r2SCAN meta-GGA predicts that CaMg2Hf9C3 in P-3m1 has a formation energy of -0.25 eV per atom.
SCAN+rVV10 gives cubic perovskite CaCrO$_3$ (remark: not the ground state) a formation energy of -2.70 eV per atom.
Measurements on CdSnAs2 (I-42d) find a formation enthalpy of -60.7 kJ/mol. DFT (PBEsol) predicts that CdSnAs$_2$ in Cm, monoclinic (remark: doubtful: it relaxed to a cell whose proportions differ from the given one's by over 8%) has a formation energy of -0.03 eV per atom.
r2SCAN meta-GGA gives RaMoF$_6$ in R$\bar{3}$m, rhombohedral a formation energy of -3.31 eV per atom.
r2SCAN meta-GGA predicts that a 2D sheet of WSnSeS$_3$ has a formation energy of -0.30 eV per atom.
MACE-MPA-0+D3(BJ) (machine-learned potential) predicts that Ba$_3$Sr$_2$CdO$_6$ in C2, monoclinic has a formation energy of -2.52 eV per atom.
SCAN predicts that LaNbO$_4$ in I4$_1$/amd, tetragonal has a formation energy of -3.45 eV per atom.
vdW-DF-cx predicts that Sn$_2$PbCdSe$_4$ in Cmmm, orthorhombic has a formation energy of -0.55 eV per atom.
RPA@r2SCAN gives HfSnPtS$_6$ in P3m1, trigonal a formation energy of -0.98 eV per atom.
vdW-DF2 predicts that ordered Ba$_{0.25}$Ca$_{0.75}$MgBiH in I4mm, tetragonal (remark: doubtful: it includes the strain energy of another functional's geometry) has a formation energy of -0.61 eV per atom.
DFT (PBEsol) gives Cs$_2$InCl$_5$ in P4/mmm, tetragonal a formation energy of -1.68 eV per atom.
SevenNet-l3i5 (machine-learned potential) gives Ca$_2$OF$_2$ in P$\bar{3}$m1, trigonal a formation energy of -3.51 eV per atom.